alpha-quartz silicon dioxide, defect pair of a carbon atom occupying an oxygen lattice site and a germanium atom occupying a silicon lattice site, most stable configuration of each charge state
functional: DD-r²SCAN
remark: the supercell may bias an open shell's anisotropy; not checked against measurements
rate of change of the formation energy with equibiaxial tensile strain in (001), charge -1, Fermi level at the top of the valence band: -63 meV/%
lowest slope of formation energy vs. tensile strain among defect orientations, uniaxial stress along [100], charge -1, Fermi level at the valence band maximum: -50 meV/%
upper limit over orientations of the formation energy vs. tensile strain slope, uniaxial stress along [100], charge -1, Fermi energy at the valence band edge: -15 meV/%